Calculated properties

Within B2GP-PLYP-D3(BJ)//ωB97X-D3(BJ), the gas-phase ion-pair formation e⁻ + MnCp(CO)(SMe2) → Mn(CO)(SMe2)⁺ + Cp⁻ + e⁻ (remark: not checked against measurements; spin-contaminated) is found to have a thermochemical threshold at 0 K of 7.08 eV.

the gas-phase ion-pair formation e⁻ + Co(CO)(NO)(NMe3) → Co(CO)(NO)⁻ + NMe3⁺ + e⁻ was studied in ωB97M-V//ωB97X-D3(BJ) (remark: not checked against measurements; spin-contaminated), where its thermochemical threshold at 0 K equals 7.46 eV.

Within CCSD(T)//ωB97X-D3(BJ), the gas-phase dissociative electron attachment e⁻ + Zn(Me-amd) → Zn + Me-amd⁻ (Me-amd: N,N'-dimethylacetamidinato) (remark: not checked against measurements) is found to have a thermochemical threshold at 0 K of -0.35 eV.

the gas-phase dissociative electron attachment e⁻ + MoO2(NEtMe) → MoO(NEtMe) + O⁻ was studied in CCSD(T)//ωB97X-D3(BJ) (remark: not checked against measurements; some of this molecule's thresholds have a large triples correction), where its thermochemical threshold at 0 K equals 5.36 eV.

Within B2GP-PLYP-D3(BJ)//ωB97X-D3(BJ), the gas-phase dissociative ionization e⁻ + MoO2(NH2)(iPr-amd) → MoO2(iPr-amd)⁺ + NH2 + 2 e⁻ (iPr-amd: N,N'-diisopropylacetamidinato) (remark: not checked against measurements) is found to have a thermochemical threshold at 0 K of 9.75 eV.

Within r2SCAN-D4//ωB97X-D3(BJ), the gas-phase dissociative ionization e⁻ + MnCp(CO)2(NH3) → MnCp(CO)(NH3)⁺ + CO + 2 e⁻ (remark: not checked against measurements; a ground state's spin is unsure) is found to have a thermochemical threshold at 0 K of 8.15 eV.

Within PBE0-D3(BJ)//ωB97X-D3(BJ), the fragmentation of an isolated Cr(CO)5(N2) molecule into Cr(CO)4(N2)⁻ and CO upon electron attachment (remark: not checked against measurements; the double hybrid and the other functionals disagree) is found to have a thermochemical threshold at 0 K of -0.28 eV.

Within r2SCAN-D4//ωB97X-D3(BJ), the gas-phase dissociative electron attachment e⁻ + V(vinyl)4 → V(vinyl)3⁻ (rearranged) + C2H3 (remark: not checked against measurements) is found to have a thermochemical threshold at 0 K of 1.17 eV.

the gas-phase dissociative ionization e⁻ + SeCl(NEt2) → Se(NEt2)⁺ + Cl + 2 e⁻ was studied in r2SCAN-D4//ωB97X-D3(BJ) (remark: not checked against measurements), where its thermochemical threshold at 0 K equals 10.05 eV.

Within ωB97M-V//ωB97X-D3(BJ), the gas-phase dissociative ionization e⁻ + Mg(EtCp)(NH2) → Mg(EtCp) + NH2⁺ + 2 e⁻ (remark: not checked against measurements) is found to have a thermochemical threshold at 0 K of 14.79 eV.

Within PBE0-D3(BJ)//ωB97X-D3(BJ), the gas-phase dissociative ionization e⁻ + As(NH2)(OtBu)2 → As(OtBu)2⁺ + NH2 + 2 e⁻ (remark: not checked against measurements) is found to have a thermochemical threshold at 0 K of 9.40 eV.

the gas-phase dissociative electron attachment e⁻ + InBr3(SMe2) → InBr2(SMe2) + Br⁻ was studied in CCSD(T)//ωB97X-D3(BJ) (remark: not checked against measurements), where its thermochemical threshold at 0 K equals 0.17 eV.